Crystal & Case & Functional & Remark & Result \\
\hline
one adsorbed Al atom on an Os(0001) substrate & - & r²SCAN+rVV10 & this method missed its lab check on metal adatoms & adsorption energy referenced to the isolated gas-phase atom (negative if bound) -4.572 eV \\
4H-silicon carbide & Ru on the Si site (Ru$_{\mathrm{Si}}$), polytype 4H, h site of the Si sublattice, defect charge +1, spin moment 1 μ$_{B}$ & GGA-PBEsol & rough, as its electronic state depends on the k-points; the force constants are rough; sensitive to a small gap between the defect's levels & k$_{stretch}$(Ru–C) for the 3 nearest C atoms 11.9 eV/Å²; Ru–C stretching force constant for the 4th nearest C atom 12.3 eV/Å² \\